When a (0001) slab of trigonal Mo2 W1 (P-3m1, no. 164) (10.9 Å thick film) is calculated with DFT-LDA, the work function is 4.3 eV. When a 2D sheet of monoclinic ordered GeSb2Se0.5Te3.5 (Cm, no. 8) (layer count 2) is calculated with rVV10 (remark: doubtful), the work function is 5.3 eV. We ran DFT (PBEsol) on a (100) slab of tetragonal Ge2 Ru2 Th1 (I4/mmm, no. 139) (8.5 Å thick film) and found that its work function is 4.3 eV. In the lab, Fe (bcc, Im-3m) shows a work function of 4.81 eV (single crystal, (111) face, photoemission). We ran DFT (PBE) on a (111) slab of cubic Fe (Fm-3m, no. 225) (5.9 Å thick film) (remark: doubtful) and found that its work function is 5.2 eV. We ran DFT (PBEsol) on a slab model of the (100) surface of ordered PtGe0.5Si0.5 (ca. 7 Å thick, in the ordered crystal's own setting) and found that its work function is 4.9 eV. In experiments on TaC (Fm-3m), the work function is 3.8 eV. We ran DFT (PBEsol) on the (110) surface of rock-salt TaC (Fm-3m) (4.7 Å film) and found that its work function is 4.3 eV. When a (110) slab of B20 PtAl (10.3 Å thick film) is calculated with r2SCAN meta-GGA, the work function is 4.6 eV. We ran DFT (PBEsol) on a (11-20) slab of trigonal Pt1 Sb2 (P-3m1, no. 164) (9.8 Å thick film) and found that its work function is 4.6 eV. When the (100) surface of MgGaN (P4/nmm) (4.8 Å film) is calculated with PBEsol+D3(BJ) (remark: doubtful), the work function is 4.2 eV. When a 2D sheet of monoclinic Br2 Cu1 (C2/m, no. 12) (layer count 3) is calculated with PBE+D3(BJ), the work function is 5.9 eV. When a slab model of the (010) surface of Ni1 Ti1 (approximately 10 Å thick) is calculated with rev-vdW-DF2, the work function is 4.5 eV. When the (010) surface of ZrTiW2N2 (Amm2) (3.5 Å film) is calculated with r2SCAN meta-GGA, the work function is 4.5 eV.